crystal & case & method & remark & energy change from the stoichiometric interface (relative to O2 and N2 at 0 K, uncorrected) [eV per O replaced] \\
\hline
ferroelectric Pca2_1 Hf₀.₅Zr₀.₅O₂(001) film sandwiched between Ta-terminated TaN(111) electrodes under short-circuit conditions & 8 cation planes thick, ordered alloy, rock-salt TaN strained to fit the film, abrupt single-domain model, polarization counted from cubic fluorite, with 1/2 O removed and 1/2 N added for each outermost cation at its top interface, polarized toward the top interface & r²SCAN+rVV10 & not checked against measurements; an electrode reconstructed; an electrode reconstructed in the reference capacitor; includes any change in the interface's reconstruction & 2.29 \\